Calculated properties

1. LaY₅Sb₆ (space group #12), [100]–[010] shear strain: +1.5%: AM05 electronic density of states near the Fermi level (within about 0.4 eV) 0.173 states/eV per atom
2. PdHgIn₄ (space group #74): BEEF-vdW electronic density of states near the Fermi level (within about 0.4 eV) 0.363 states/eV per atom
3. In₅AlN₄P₂ (space group #156), -2% axial strain in the [11-20] direction: PBEsol electronic density of states near the Fermi level (within about 0.4 eV) 0.108 states/eV per atom, strain energy 2.265 meV/atom, axial stress under uniaxial loading (tensile positive) -2.122 GPa
4. Hf₆TiMnPd₄ (space group #107): mBEEF (remark: not the ground state; doubtful) electronic density of states near the Fermi level (within about 0.4 eV) 0.695 states/eV per atom, spin polarization near the Fermi level 2.23 %, maximum local spin moment 3.773 Bohr magnetons
5. YRu₄Si₆ (space group #121): r2SCAN electronic density of states near the Fermi level (within about 0.4 eV) 0.355 states/eV per atom
6. In₄Ga₂N₃As₃ (space group #156): PBEsol electronic density of states near the Fermi level (within about 0.4 eV) 0.159 states/eV per atom
7. Y3Ni3Zn2N2 (space group R-3m): r2SCAN electronic density of states near the Fermi level (within about 0.4 eV) 0.413 states/eV per atom
8. MnZn (space group #123), spiral magnetic structure, 120° turn angle: LDA electronic density of states near the Fermi level (within about 0.4 eV) 1.024 states/eV per atom, maximum local spin moment 2.607 Bohr magnetons, energy difference ΔE with respect to the FM-initialised solution 106.7 meV per Mn atom; vs lab value: Mn0.50Zn0.50 (alloy, β1, CsCl type, Pm-3m): ordered moment = 3.4 μB (for Mn, canted, total Mn moment, neutron diffraction)
9. PuIn₂ (space group #65): PBEsol+SOC (remark: not the ground state) electronic density of states near the Fermi level (within about 0.4 eV) 1.832 states/eV per atom, maximum local spin moment 4.763 Bohr magnetons, magnitude of the largest atomic orbital magnetic moment 2.519 Bohr magnetons
10. Nb₄Ni₃Ir₅ (space group #6): TASK electronic density of states near the Fermi level (within about 0.4 eV) 0.934 states/eV per atom
11. Ti₄ZnRh (space group #129), at 4 gigapascals: BLYP electronic density of states near the Fermi level (within about 0.4 eV) 0.775 states/eV per atom
12. TiW₄Si₃C₈ (space group #156): r2SCAN electronic density of states near the Fermi level (within about 0.4 eV) 0.412 states/eV per atom
13. Ru₂SiGe (space group #164): PBEsol electronic density of states near the Fermi level (within about 0.4 eV) 0.233 states/eV per atom
14. antimony pentoxide (space group #65): TM electronic density of states near the Fermi level (within about 0.4 eV) 0.188 states/eV per atom, E − E(C2/c) 128.4 meV/atom
15. Ta₂Mo₂S₇Te (space group #156), -1% axial strain in the [1-100] direction: r²SCAN+D3(BJ) electronic density of states near the Fermi level (within about 0.4 eV) 0.350 states/eV per atom, strain energy 1.220 meV/atom, axial stress under uniaxial loading (tensile positive) -1.887 GPa
16. YLu₅Ru₄Ni₂ (space group #139), at 1.5 gigapascals: r2SCAN electronic density of states near the Fermi level (within about 0.4 eV) 0.481 states/eV per atom
17. Mo4VSTe9 (space group Cm): HSE06 electronic density of states near the Fermi level (within about 0.4 eV) 0.223 states/eV per atom
18. NbPt₄SSe₉ (space group #156): r²SCAN+rVV10 electronic density of states near the Fermi level (within about 0.4 eV) 0.231 states/eV per atom
19. ScICl (space group #1), ε_biax = -0.75% in the (001) plane: SG4 (remark: doubtful: the average over energy may be far from the value at the Fermi level itself, and can even change the other way) electronic density of states near the Fermi level (within about 0.4 eV) 0.669 states/eV per atom
20. Ta₄WCr₃N₄ (space group #38): optB86b-vdW electronic density of states near the Fermi level (within about 0.4 eV) 0.343 states/eV per atom
21. SrBaHfVO6 (space group F-43m), no spin: PBEsol electronic density of states near the Fermi level (within about 0.4 eV) 0.394 states/eV per atom, energy difference E − EFM (reference initialized as FM) 49.44 meV per V atom
22. Ni₈AgIn₃ (space group #187): PBEsol (remark: doubtful: the average over energy may be far from the value at the Fermi level itself, and can even change the other way) electronic density of states near the Fermi level (within about 0.4 eV) 1.036 states/eV per atom
23. PrAg₇O₁₂ (space group #204): PBEsol electronic density of states near the Fermi level (within about 0.4 eV) 0.343 states/eV per atom
24. MoIr₃ (space group #63): PBEsol electronic density of states near the Fermi level (within about 0.4 eV) 0.617 states/eV per atom